crystal  space group  system  functional  remark  result
hexagonal Co (cobalt)  P6$_{3}$/mmc  Si randomly substituted for Co, 3.1 defects per 100 lattice sites, initialized ferromagnetically  PBEsol  -  crystallographic density D$_{x}$ 9.35 g cm⁻³; volumetric strain with respect to the ideal crystal with an equal number of sites (error bar of at least 0.5 percentage points) -0.1 %
gas-phase reaction TaEt5 + H2O → TaEt4(OH) + C2H6  -  -  CCSD(T)//PBE0-D3(BJ)  not checked against measurements  reaction enthalpy change, ΔH$_{rxn}$ (298 K) -173.4 kJ mol⁻¹
(0001) facet of a graphite crystal  -  one impact of a neutral 5 eV Ar atom, impact at 60° to the surface normal on a slab at 0 K, incoming line at perpendicular distances of 1.80 and 0.95 Å from two uppermost C atoms, depth positive below the highest host atom and negative above  r²SCAN molecular dynamics  one trajectory, not a mean  nearest-neighbor distance of the projectile at t = 1.3 fs 3.50 Å; nearest-neighbor distance of the projectile at t = 15.6 fs 3.18 Å; nearest-neighbor distance of the projectile at t = 28.6 fs 2.87 Å; nearest-neighbor distance of the projectile at t = 41.6 fs 2.57 Å; nearest-neighbor distance of the projectile at t = 54.6 fs 2.54 Å; nearest-neighbor distance of the projectile at t = 57.2 fs 2.56 Å
CH2CHC(O)CHCHCCH adsorbed on Mo(110)  -  -  r²SCAN+rVV10//rev-vdW-DF2  the same calculation in rev-vdW-DF2 missed its lab check on binding energies  G$_{ads}$ (harmonic), 10 Pa, 200 °C -6.36 eV; G$_{ads}$ (harmonic), 10 Pa, 300 °C -6.00 eV; G$_{ads}$ (harmonic), 10 Pa, 400 °C -5.65 eV
amorphous Ga$_{2}$O$_{3}$  -  O atom (bonded to 3 Ga at 1.83 to 2.05 Å), quenched, defect-free, sample ID 1  LAK on r²SCAN geometries  such values missed their lab check; a learned potential made the glass  ¹⁷O quadrupolar coupling constant C_Q -4.87 MHz
cubic Ir (iridium)  Fm$\bar{3}$m  freestanding 4.04 nm (100) film, 21-atomic-layer-thick film  PBEsol on rescaled r²SCAN geometries  not checked against measurements  per-atom excess energy E$_{exc}$ vs. bulk (0 K) 0.144 eV per atom; energy relative to bulk, normalised to the nominal surface area (T = 0 K) 3.30 J/m2
uncovered (0001) face of ruthenium  -  Cl atom (bonded to Hf, and to 2 Ru of the surface; one of 2 alike) of intact adsorbed HfCp2Cl2, coverage = 0.99/nm2  PBEsol ΔSCF on r²SCAN+rVV10 geometries  not checked against measurements; at best metastable, as a reacted form is lower  core-level Cl 2p3/2 binding-energy shift (relative to Cl bonded to Hf in gaseous HfCp2Cl2, after adding the adsorbate-free surface's work function) 0.19 eV
rutile TiO2  P42/mnm  Al on Ti's site, charge 0, spin 1/2, about C1 symmetry, nucleus: Al with 6 O at 1.87 to 1.95 Å, part of the defect, 1.95 Å from the atom with the most spin  HSE06  -  ²⁷Al quadrupolar coupling constant -2.64 MHz; η 0.56; Voronoi spin population of the atom -0.006 electrons; spin-up minus spin-down s occupation in the atom's PAW sphere -0.002 electrons; local p-channel spin population (PAW-sphere projection) -0.004 electrons; atomic d spin population ρ$_{d}$ (PAW sphere) -0.001 electrons